DFT results

Calculations on TiVNb6 [P4/mmm] with DFT-HSE06 (remark: doubtful: it includes the strain energy of another functional's geometry) yield an energy of formation of 0.07 eV/atom.